We ran r²SCAN+rVV10 on monoclinic MgGeS3 in P21/c, #14 and found that its first-order pressure coefficient of the electronic gap is -83.0 meV/GPa, its calculated dE_g/d ln V is 1.25 eV, its calculated rate of change of the minimum vertical gap with the natural logarithm of volume is 1.25 eV and its bulk modulus under hydrostatic loading is 15.1 GPa.
When monoclinic Gd3CoNi in C2/m, #12 is calculated with r2SCAN, the elastic stiffness constant C11 is 89.8 GPa, the elastic stiffness constant C12 is 43.7 GPa, the elastic stiffness constant C13 is 33.1 GPa, the elastic stiffness constant C22 is 70.7 GPa, the elastic stiffness constant C23 is 33.3 GPa and the elastic stiffness constant C33 is 82.3 GPa.
When orthorhombic Mg3RhSn2 in Immm, #71 is calculated with r2SCAN, the average Bader volume per Mg atom is 6.7 Å³, the average Bader volume per Rh atom is 28.3 Å³ and the average Bader volume per Sn atom is 37.7 Å³.
When monoclinic Ca3Pd7As4 in C2/m, #12 is calculated with r2SCAN, the Drude plasma frequency is 2.65 eV, the √⟨v_F²⟩ is 3.27 ×10⁵ m/s, the λ × ρ_0 is 25.1 ×10⁻¹⁶ Ω m², the minimum plasma energy ħω_p is 2.12 eV, the plasma frequency along the direction where it is highest is 3.30 eV and the electrical resistivity times electron mean free path (ρ·λ) for transport along the best axis is 16.1 ×10⁻¹⁶ Ω m².